At the r2SCAN level, B2 MgO shows an electron density of states mass of 0.31 m_e, an effective density of conduction states at 300 K of 4.4e+18 per cm³, a hole mass of 1.1 m_e, a hole density of states mass of 3.8 m_e and an effective density of valence states at 300 K of 1.9e+20 per cm³.
At the r2SCAN+U+rVV10 shifted to the HSE06 gap level, orthorhombic TiOBr (Pmmn, No. 59) shows a refractive index at long wavelengths of 2.05, an electronic permittivity of 4.19, a refractive index at 589 nm of 2.12, a birefringence at long wavelengths of 0.047, a birefringence at 589 nm of 0.044 and an onset of direct absorption at 1 per μm of 2.99 eV.
According to r2SCAN, La2AuSn3 (Fmmm) has an interband ε2 (3 eV) of 15 and an interband ε2 (5 eV) of 7.6.
At the r2SCAN level, Ir3Pt (R-3m) shows a mean Bader charge (Ir) of 0.03 e and a mean Bader charge (Pt) of -0.10 e.
According to r2SCAN, hexagonal CaCo₆Sb₄ (calcium cobalt antimonide) (P-6m2, No. 187) has a nearest neighbours (Co–Sb) of 2.48 Å, a nearest neighbours (Co–Co) of 2.61 Å and a nearest neighbours (Ca–Sb) of 3.05 Å.
At the r2SCAN+rVV10 level, orthorhombic Pb₂AcAgS₄ (lead actinium silver sulfide) (Cmcm, No. 63) shows an electrons per atom (filled shells, Ac 5f) of 0.4, a band centre from the valence band top (filled shells, Ac 5f) of -2.39 eV, an electrons per atom (filled shells, S 3p) of 4.7 and a band centre from the valence band top (filled shells, S 3p) of -2.50 eV.
At the r2SCAN level, ScNbAl4 (F-43m) shows a permittivity at 633 nm (ε1) of 6.9 and a permittivity at 633 nm (ε2) of 33.
According to r2SCAN+U, rhombohedral NaIn₂UCl₆ (sodium indium uranium chloride) (R3, No. 146) has an energy above hull of 39 meV/atom and a density of 3.72 g/cm³.